We ran r²SCAN molecular dynamics on the recoil ejection of HfF from the surface of initially bare amorphous HfO2, with O replaced by 2 F at 2.5 per nm² (simulated at 0 K in a 1.19 nm² cell, one trajectory: HfF (2 Hf-O and 2 Hf-F bonds to the surface, Hf 1.83 Å below the highest atom) kicked as a whole along the outward normal with 17.18 eV, the departing fragment being the kicked atoms plus any ligands held on them, less any that have broken away) (remark: a learned potential made the glass) and found that its fragment rise at 14.13 fs is 0.57 Å, its fragment rise at 28.4 fs is 1.07 Å, its fragment rise at 44.56 fs is 1.54 Å, its fragment rise at 66.74 fs is 2.02 Å, its fragment rise at 92.2 fs is 2.51 Å and its fragment rise at 120.94 fs is 3.05 Å.